Computed values

| Formula | System | Theory | Remark | Energy of the transition state with respect to the separated reactants [eV] | Transition-state energy relative to the adsorbed state [eV] |
|---|---|---|---|---|---|
| amorphous Al2O3 with 7.2 OH per nm² | reaction [C2H2N3]* + Mo(CO)6 → [C2H2N3]Mo(CO)5* + CO at a full inhibitor layer of 1,2,4-triazole (bound by triazole + OH* → C2H2N3* + H2O; 2.7 per nm²), less one molecule per cell,, 1.11 nm² cell | r2SCAN+rVV10 | not checked against measurements; an unconfirmed saddle; one patch of a glass that a learned potential made; the slab has a lower form | 0.79 | 1.44 |